{"formula": "Ga DB backed by three N atoms near the interface of SiO2 with the polar faces of GaN", "case": "0.7 Å into the GaN from interface 1, the Ga face, (0001), of GaN against SiO2, total charge 0, reaction: among the atoms of Ga-H + HF, a step that breaks Ga-O and F-H and forms Ga-F and H-H", "xc": "r2SCAN+rVV10", "remark": "one path at one site in one model; the H2 is bound to the site; an end point may not be fully relaxed; the path dips below its end; not checked against measurements", "final-state energy minus the summed energies of the separate neutral passivated site and gas-phase HF molecule [eV]": -1.04}